Calculated properties

BGO (bismuth germanate) by LDA (remark: doubtful: it includes the strain energy of another functional's geometry) -> heat of formation -1.8 eV/atom
monoclinic La₂Sn₅ in P2/m, K on the La site (K_{La}) (12-fold site), 1 in 8 by vdW-DF2 -> electronic DOS in a window of about ±0.4 eV centered on the Fermi energy 0.528 states/eV per atom
Sc₃GeS₂, (001)-oriented slab, about 11 Å thick ({110} on the underlying cubic axes), with Y for the outermost Sc by PBEsol -> average nearest-neighbor distance 2.615 Å, geometric thickness (center to center of the outermost atoms) 9.513 Å, substituent–host nearest-neighbor distance in the film 2.630 Å
hexagonal MoSi₂C₃ in P6₃mc, neutral Si-on-Mo antisite (Si_{Mo}), 48-atom cell, from the pure elements by r2SCAN -> defect formation enthalpy ΔHf -0.5 eV
monoclinic TiNb₃Co₇Cu in Cm by LDA -> electronic DOS in a window of about ±0.4 eV centered on the Fermi energy 1.409 states/eV per atom
LaCuO3 in R-3c by HSE06 -> electronic DOS in a window of about ±0.4 eV centered on the Fermi energy 0.195 states/eV per atom
Mn₃Ga₂Al₂, (100)-oriented slab, about 8 Å thick (on the ordered crystal's own axes), with Tl for the outermost Al by HSE06 -> electronic DOS in a window of about ±0.2 eV centered on the Fermi energy 0.355 states/eV per atom, electron spin polarization in an energy window around EF -43.69 %, maximum site-projected spin moment 3.957 μ_B
orthorhombic MgCd₂S₃ in Cmc2₁, (100)-oriented surface, 6.1 Å film by HSEsol+SOC -> conduction band minimum below the vacuum level 3.5 eV
tetragonal In₄AlAs₅ in I4̄, (100)-oriented surface, 14.2 Å film by r2SCAN -> average nearest-neighbor distance 2.587 Å, slab thickness between the outermost nuclei 13.04 Å, shortest interatomic distance 2.470 Å
hexagonal Y₆AlTe₂ in P6̄2m, (101̄0)-oriented surface, 7.1 Å film by PBEsol -> γ_surf 0.8 J/m²
tetragonal LaNiSiN in P4/nmm, (100)-oriented surface, 3.8 Å film by SevenNet-l3i5 (machine-learned potential) -> γ_surf 0.9 J/m²
trigonal Ag₂HfCl₆ in P3̄1m, two-dimensional (2D) nanosheet, 1 layer by optB88-vdW -> conduction band minimum below the vacuum level 4.5 eV